formula, system, method, remark, E_vac offset change vs. undoped film (P+ face minus P− face) [eV]
free-standing (001) slab of polar orthorhombic (Pca21) ZrO2 with 6 cation layers, "c as the polar axis, (1×2) cell, adsorbates: 2 OH⁻ (positive face) and 2 H⁺ (negative face), defects per 53 Å² cell: 2 Lu_Zr and 1 V_O, dopant site: outermost cation layer at the positive polar face", r2SCAN on r2SCAN+rVV10 geometries, not checked against measurements; sensitive to the arrangement of H, 0.59
free-standing (001) slab of polar orthorhombic (Pca21) ZrO2 with 6 cation layers, "c-polar, 1×2 cell, 2 OH⁻ on the +P face and 2 H⁺ on the −P face, 1 Ta-for-Zr and 1 N-for-O per 53 Å² cell, dopants placed mid-slab", r2SCAN on r2SCAN+rVV10 geometries, not checked against measurements; sensitive to the arrangement of H; its sign can depend on which middle layer the dopants took, -0.08